Calculated properties

SG4 run on Ti₂TaMo₆ [C2/m, monoclinic], neutral titanium-site vacancy (V_Ti), calculated in a cell of 27 atoms finished: N(E) within ~0.4 eV of EF = 0.853 states/eV per atom
DFT (r2SCAN) run on CdO [Fm-3m], neutral Li interstitial, 32-atom cell finished: N(E) within ~0.4 eV of EF = 0.035 states/eV per atom
DFT (PBEsol) run on CuIrS₂ (100) surface [P2₁/m, monoclinic], slab thickness = 11.8 Å finished: EA = 4.56 eV
hybrid DFT (HSE06) run on RbCaBrI₂ [P2₁/m, monoclinic], sulfur substitutional on bromine (S_Br), 1 in every 6 substituted finished: calculated widest band gap in the vicinity of the Fermi level = 2.643 eV, calculated energy separation between the highest filled and lowest empty states = 1.887 eV, total magnetic moment per cell = 1 μ_B
DFT (PBEsol) run on Sr5MgIn4 [P4/mmm], (110) surface, 5.7 Å film finished: WF = 2.75 eV
DFT (PBEsol) run on TaRh₇ [Fm3̄m, cubic], neutral tantalum-on-rhodium antisite (Ta_Rh) (next to 12 Rh), calculated in a cell of 32 atoms finished: N(E) within ~0.4 eV of EF = 1.005 states/eV per atom
hybrid DFT (HSE06) run on Hf₂Ti₂BiSb (100) surface [I4mm, tetragonal], slab thickness = 7.9 Å (remark: doubtful: it includes the strain energy of another functional's geometry) finished: γ_surf = 1.67 J/m2
SG4 run on tetragonal zircon BVO (100) surface [I4₁/amd, tetragonal], slab thickness = 11.0 Å finished: EA = 4.68 eV
hybrid DFT (HSE06) run on Mn₆Ge₂P [P6̄2m, hexagonal] (remark: doubtful: it includes the strain energy of another functional's geometry) finished: E_form = -0.04 eV atom⁻¹
r²SCAN+rVV10 run on CeNi₄B [P6/mmm, hexagonal] finished: N(E) within ~0.4 eV of EF = 1.110 states/eV per atom
r²SCAN-L run on In₃GaAs₃Sb [Pmm2, orthorhombic], neutral arsenic-on-antimony antisite (As_Sb), 32-atom supercell, elemental reference states (remark: doubtful: it includes the strain energy of another functional's geometry) finished: defect formation energy = -0.44 eV
DFT (PBEsol) run on ordered Cs₀.₅K₀.₅S [P6̄2m, hexagonal] (remark: doubtful) finished: hole effective mass (harmonic mean over directions) = 2.457 mₑ
DFT (r2SCAN) run on Cu2SbPS6 [Cm] finished: me* = 1.40 mₑ
DFT (r2SCAN) run on BaCrS₂ (100) surface [P4/nmm, tetragonal], slab thickness = 9.1 Å (remark: doubtful: it includes the strain energy of another functional's geometry) finished: γ_surf = 0.63 J/m2
r²SCAN+SOC run on HfNb2Ti3C6 [C2/m], B substituting for C (site 2 of 2), 1 in 18 finished: N(E) within ~0.4 eV of EF = 0.251 states/eV per atom
DFT (r2SCAN) run on Ca3Ag8 [Im-3m], Sr substituting for Ca, 16.7% Sr finished: unit-cell edge length a = 9.960 Å, avg. dopant–NN distance (12 neighbors) = 3.416 Å, relative variation of the volume per atom = 1.369 %
MACE-MPA-0+D3(BJ) (machine-learned potential) run on Bi4Si3O12 [I-43d], Pt substituting for Bi, 1 in 8 finished: ΔE_sub = 4.99 eV
DFT (PBEsol) run on Ag₂HgBr₂I₂ [P2, monoclinic] finished: unit-cell edge length a = 6.192 Å, b lattice parameter = 6.066 Å, cell parameter along the c axis = 6.281 Å
DFT (PBEsol) run on Na₃Ca₃AlP₄ [P6₃mc, hexagonal] finished: calculated widest band gap in the vicinity of the Fermi level = 1.109 eV, calculated energy separation between the highest filled and lowest empty states = 1.109 eV
MACE-MPA-0 (machine-learned potential) run on NbW3Pt2Al6 [R3m] finished: maximum phonon frequency at Γ (simulation cell) = 386.7 1/cm, energy of mixing ΔE_mix (reference states: W₂PtAl₃ and Nb₂PtAl₃, both in space group R3̄m) = 2.678 meV/atom
hybrid DFT (HSE06) run on Sc₄RuCu₂Zn [R3̄m, rhombohedral], neutral scandium-site vacancy (V_Sc) (next to 4 Cu, 3 Ru, 6 Sc and 1 Zn), 32-atom supercell, elemental reference states (remark: doubtful: it includes the strain energy of another functional's geometry) finished: defect formation energy = 3.11 eV
DFT (r2SCAN) run on MoAl [Fd-3m], (110) surface, 8.7 Å film finished: γ_surf = 2.21 J/m2
hybrid DFT (HSE06) run on Tl₂HSBr (100) surface [P2₁/m, monoclinic], slab thickness = 6.0 Å finished: E_vac − E_VBM = 5.40 eV
hybrid DFT (HSE06) run on AlGaS3 [Cc] finished: calculated energy band gap = 3.96 eV